K3SO2 (P3)
functional: PBE+D2
remark: doubtful: it includes the strain energy of another functional's geometry
enthalpy of mixing ΔH_mix from the P-62m end members KS and KO: -29.35 meV/atom

K6SO5 (P31m)
functional: PBE
remark: doubtful: the cell and its end members may not have kept one structure
enthalpy of mixing ΔH_mix from the P-62m end members KS and KO: -12.39 meV/atom

K3S2O (P3)
functional: PBE
remark: doubtful: the cell and its end members may not have kept one structure
enthalpy of mixing ΔH_mix from the P-62m end members KS and KO: -43.87 meV/atom